Computed values

Compound & Symmetry & Functional & K$_{0}$ [GPa] \\
\hline
GaSc$_{6}$S$_{5}$ & C2/m & r2SCAN & 96 \\
Ti3SnO & Cmcm & r2SCAN & 146 \\
AlGd$_{2}$Ge$_{6}$ & C2/m & r2SCAN & 80 \\
Sn$_{2}$InSr & P4/mmm & r2SCAN & 40 \\